crystal  symmetry  system  method  remark  result
Mo_Al substitution at the Σ3 (111)[1-10] STGB in CsCl-type RuAl  -  solute concentration per unit boundary area: 1.62 nm⁻²  PBEsol + Landauer transport  the same calculation in r2SCAN missed its lab check on pure metals' clean boundaries; the solute hardly binds there; the solute's site lies off the boundary plane; may not be converged  impurity-induced excess boundary resistance (resistance × area) -0.090 fΩ m²; area-specific resistance 1.40 fΩ m²; average electron reflection coefficient 66.0 %; specific Landauer conductance (per unit area) 0.4704 ×10¹⁵ S/m²
Al(C2H5)3* + CuI* → Al(C2H5)3I* + Cu* on Al/Cu-terminated η2-CuAl(001) (b < c < a setting)  -  -  RPBE//rev-vdW-DF2  this method puts whole depositions too far uphill  reaction energy E_rxn, non-interacting separate adsorbates 0.49 eV
Ge(110), with one H on each top Ge atom  -  etch step (*Ge)(*GeH)2Ge(OCH3) + HCl(g) → (*Ge)(*GeH)GeCl(OCH3) + *GeH2 (HCl breaking the Ge-Ge chain bond), 1.36 nm² cell  RPBE//r2SCAN+rVV10  r2SCAN+rVV10 missed its lab check on barriers  barrier height ΔE‡ above the adsorbed pre-reaction complex 1.86 eV; transition-state energy minus the sum of the isolated reactant energies 1.89 eV; energy barrier for the reverse reaction 0.57 eV
monoclinic GaAl7N8  Cm  Ba(Al), alloy with ordered site occupancy, 2a crystallographic site with 4 adjacent nitrogen atoms, 1.90 Å away on average  DD-RSH-CAM  a lower state may be missing; this method missed its lab check  transition level ε(+2/+3) measured from the VBM 0.49 eV; transition level ε(+2/+3) measured down from the CBM 5.50 eV; transition level ε(+1/+2) measured from the VBM 1.14 eV; transition level ε(+1/+2) measured down from the CBM 4.85 eV; transition level ε(0/+1) measured from the VBM 1.38 eV; transition level ε(0/+1) measured down from the CBM 4.61 eV
a-HfO2 (6.7 F/nm²)  -  O atom (bonded to Mo, and to Hf of the surface; one of 2 alike) of intact adsorbed MoO2Cl2, surface coverage 0.84 nm⁻²  r2SCAN on r2SCAN+rVV10 geometries  one small patch, and a learned potential made the glass; the surface is metastable, as it has a lower form; at best metastable, as a reacted form is lower  Bader effective charge of oxygen in the ground state -0.87 e
β-Si3N4(0001) with NH2 and NH coverages of 6.0 and 6.0 nm⁻²  -  band of the twist of NH2 bonded to Hf and Si (mixed with the wag of NH2 bonded to Hf and Si; one mode per cell) at the reacting site after the step N-H* + HfI4 → N-HfI3* + HI, computational cell 1.5 nm² in area  DFT-PBEsol  such values missed their lab check in r2SCAN+rVV10; the product may have lower forms  vibrational frequency in the harmonic approximation 940 cm-1
Ti(N(CH3)2)4 adsorbed on Si-terminated C54-TiSi2(111) precovered with 3.9 N(CH3)2 per nm²  -  slab area 1.82 × 10⁻¹⁴ cm² per cell  optB88-vdW//rev-vdW-DF2  the same calculation in rev-vdW-DF2 missed its lab check on clean surfaces; the search may have missed a lower arrangement of the layer; it binds differently on the clean surface  change in E_ads with respect to the pristine surface (positive = less strongly bound) 1.12 eV
bare TiN(100)  -  C atom (bonded to 3 H and C; one of 2 alike) of intact adsorbed iPrOH, coverage 0.86 per nm²  RPBE ΔSCF on r2SCAN+rVV10 geometries  not checked against measurements; the hole is probably overscreened in this small cell  core-level C 1s binding-energy shift (relative to C bonded to 3 H and C in gaseous iPrOH, a mean over 2 such atoms, after adding the adsorbate-free surface's work function) -1.70 eV